First-principles data

| crystal | symmetry | theory | E_f [eV per atom] |
|---|---|---|---|
| cubic TaNb3Co4Si4 | P-43m, cubic | GAM | -0.39 |